Computed values

* H-decorated Al_In defect in the near-interface region of a-Al₂O₃ on bixbyite In₂O₃(001), 6.6 Å past interface 1 into the bixbyite In₂O₃: TASK (remark: one site in one model; one charge is only metastable; its depth differs with its charge; the same calculation in HSE06 missed its lab check) +3/+1 transition level above the VBM of bixbyite In₂O₃ -0.17 eV, +2/+1 transition level above the VBM of bixbyite In₂O₃ -0.55 eV